Simulation summary

GGA-PBEsol run on hexagonal TiIn (P6̄m2, hexagonal), (112̄0) slab, slab thickness = 9.3 Å finished: average DOS within approximately ±0.2 eV of the Fermi level = 1.265 states/eV per atom, spin polarization around the Fermi energy = 9.46 %, highest spin magnetic moment among all atomic sites = 0.361 μB
optB86b-vdW run on MoPt, slab cut parallel to the (001) plane, ~10 Å thick ({10-10} of the parent hexagonal lattice), outermost Pt replaced by Ir finished: E_vac − EF = 5.26 eV